DFT results

triclinic Ga27As25N2 in P1, no. 1 | HSE06 | calculated E_gap 0.80 eV